Simulation summary

Pd$_3$PtSi$_8$ (C2/m) by DFT-r2SCAN -> energy of mixing from PtSi2 and PdSi2 in the Pnnm structure 0.176 meV/atom
PdPtSi4 (Fdd2) by AM05 (remark: doubtful: it includes the strain energy of another functional's geometry) -> energy of mixing from PtSi2 and PdSi2 in the Pnnm structure -0.917 meV/atom